Computed values

Compound, Space group, Theory, Result
CrMo₂S₄, C2/m, r2SCAN+rVV10, ΔEf -0.9 eV/atom
CoMn₂Fe₃O₈, Cm, r2SCAN, atomic volume 11 Å3/atom
Ta₄WRe₅, R3̄m, PBE, theoretical density 18.79 g/cc; formation energy ΔEcp relative to the most competing phases 13 meV/atom; cohesive energy 8.33 eV/atom; D(EF) 0.34 per eV per atom
HoZnPO, R-3m, PBE, atomic volume 16 Å3/atom